## Sc₃SeSi [P2₁/m, monoclinic]
PET-MAD-S 1.6 (machine-learned potential) results
min. optical phonon freq. at Γ (imag. as negative): 90.38 cm-1

## SiSn [I213], (001) surface, 14.3 Å film, hydrogen-capped
SCAN+rVV10 results
workfunction: 4.39 eV

## Al₉CoNi₅ [R3, rhombohedral]
PET-OMat-S (machine-learned potential) results
Voigt–Reuss–Hill shear modulus: 81.54 GPa
Young's modulus E in the Hill approximation: 203.1 GPa
frequency of the highest optical mode at Γ in the computed cell: 392.8 cm-1
enthalpy of mixing ΔH_mix from the P3̄m1 end members Co₂Al₃ and Ni₂Al₃: -3.201 meV atom⁻¹
Poisson's ratio (Voigt–Reuss–Hill average): 0.245
aggregate compressional wave velocity VP: 7.109 km/s

## Cr₂NPtW [P4/mmm, tetragonal]
HSE06 hybrid DFT results
maximum atom-resolved spin moment: 2.498 μ_B

## CSSc₂ [R3̄m, rhombohedral], neutral vacant S site, cell size N_atoms = 28
DFT-LDA results
electronic DOS in a window of about ±0.4 eV centered on the Fermi energy: 0.228 states/eV per atom

## CuF₆Ni [R3̄, rhombohedral]
PET-OMat-S (machine-learned potential) results
min. optical phonon freq. at Γ (imag. as negative): 130.8 cm-1

## AgBa₂Ge₃Zn₄ [P4̄m2, tetragonal], Ag-site Mg, substituted fraction x = 1/4
HSE06 hybrid DFT results
electronic DOS in a window of about ±0.4 eV centered on the Fermi energy: 0.273 states/eV per atom

## trivanadium tetrasulfide [P6₃/m, hexagonal]
HSE06 hybrid DFT results
remark: doubtful: it includes the strain energy of another functional's geometry
enthalpy of formation: -1.16 eV/atom

## Fe₄Mo [I4/m, tetragonal], (110) surface plane, 18.0 Å thick film
MS-B86bl results
remark: doubtful
workfunction: 3.84 eV

## chalcopyrite magnesium silicon phosphide, Mg-site In, substituted fraction x = 1/10
DFT-LDA results
calculated widest gap in the density of states around EF: 1.313 eV
calculated ε(lowest unoccupied) − ε(highest occupied): 0.000 eV
lab value: undoped MgSiP2 (chalcopyrite, I-42d): band gap 2.03 eV

## Y2IrSi [C2], Pt substituting for Ir, 1 in 7
r2SCAN meta-GGA results
electronic DOS in a window of about ±0.4 eV centered on the Fermi energy: 0.686 states/eV per atom

## Au₂Cu₃, (001) thin film, slab thickness of about 15 Å
HSEsol+SOC results
electronic DOS in a window of about ±0.2 eV centered on the Fermi energy: 0.216 states/eV per atom

## rock-salt MgSe [Fm-3m]
HSE12 results
remark: doubtful
me*: 0.28 m_0

## BaCa2Mg9 [R-3m], Ti substituting for Ca, 16.7% Ti
GGA-PBEsol results
remark: doubtful
electronic DOS in a window of about ±0.4 eV centered on the Fermi energy: 0.693 states/eV per atom
net magnetic moment of the simulation cell (spin only): 2.489 μ_B
maximum atom-resolved spin moment: 1.837 μ_B

## BaRhPt2Ga4 [R-3m], neutral Rh vacancy, 32-atom cell
r2SCAN meta-GGA results
electronic DOS in a window of about ±0.4 eV centered on the Fermi energy: 0.381 states/eV per atom

## Mg7AuC12 [P1], close pair
HSE06 hybrid DFT results
remark: doubtful: it includes the strain energy of another functional's geometry
E_int of the pair (< 0 for attraction): -0.640 eV

## CrW, (001) thin film, slab thickness of about 12 Å
HISS results
calculated E_gap: 0.00 eV

## FeSbSe [P21/c], (100) surface, 11.3 Å film
SCAN+rVV10 results
remark: doubtful: it includes the strain energy of another functional's geometry
surface energy: 1.25 J m-2

## HfZr2TiN2 [Amm2], (010) surface, 3.8 Å film
r2SCAN meta-GGA results
electronic DOS in a window of about ±0.2 eV centered on the Fermi energy: 0.880 states/eV per atom

## Ga₃InPSb₃ [P1, triclinic], (010) surface plane, 6.4 Å thick film
GGA-PBEsol results
workfunction: 4.76 eV

## TiSbTe [Immm]
GGA-PBEsol results
electronic DOS in a window of about ±0.4 eV centered on the Fermi energy: 0.293 states/eV per atom

## BiLa₆Se₅ [C2/m, monoclinic], Se-site S (site 1 of 3), substituted fraction x = 1/15
HSE06 hybrid DFT results
remark: doubtful: it includes the strain energy of another functional's geometry
ΔE_sub: -0.25 eV

## K₂PdTe₂ [Immm, orthorhombic], (100) surface plane, 12.0 Å thick film
HISS results
workfunction: 3.50 eV

## Ni4CuAl3 [P4/mmm]
GGA-PBEsol results
remark: without LO-TO splitting
highest Γ-point phonon frequency: 360 cm-1